Computed values

Task: estimate the r2SCAN meta-GGA result for Pt3Ag5 (Cmmm) (+2.25% shear strain between [100] and [010]).
Answer: mean nearest-neighbour (NN) spacing 2.799 Å, shortest Pt–X distance (X in the first shell) 2.764 Å and distance from platinum to the furthest atom in its first coordination sphere 2.932 Å

Q: What does DFT (PBEsol) give for monoclinic Lu4GeAsSe2 (P2/m)?
A: The density is 9.396 g cm⁻³, the mean nearest-neighbour (NN) spacing is 2.780 Å, the lattice parameter a is 6.884 Å, the cell length b is 3.973 Å, the c-axis length is 6.892 Å and the interaxial angle β in the conventional cell is 109.5 degrees.